Within rev-vdW-DF2, Co(CO)4* on Co/Si-terminated CoSi(100) with Si* preadsorbed at 13.7 nm⁻² (cell cross-section 1.17 nm^2) (remark: the surface itself rearranges) is found to have a shortest interfacial Co–Si bond, adsorbate Co to surface Si of 2.29 Å, a shortest interfacial C–Si bond, adsorbate C to surface Si of 1.91 Å, a shortest interfacial O–Si bond, adsorbate O to surface Si of 1.74 Å, a r_max(Co–C), adsorbate-internal bonds of 2.16 Å and a r_max(C–O), adsorbate-internal bonds of 1.40 Å.